Crystal; System; Theory; Remark; Result
MoO2Br2* on NH-precovered Mo(110), 10.7 NH nm⁻²; A = 1.12 nm²; rev-vdW-DF2; the layer rearranges into a higher form than its reference, and a lower one may exist; "net atoms-in-molecules (AIM) charge of the adsorbate -1.37 e; work function change upon adsorption, ΔΦ 1.85 eV; highest-frequency harmonic mode of the adsorbate 932 1/cm"
GaEt3 adsorbed on bare Ru(0001); molecular adsorbate, areal density 0.99 nm⁻²; r2SCAN+rVV10; at best metastable, as a reacted form is lower in r2SCAN+rVV10; "net QTAIM charge of the adsorbate -0.14 e; adsorption-induced work function change -1.09 eV"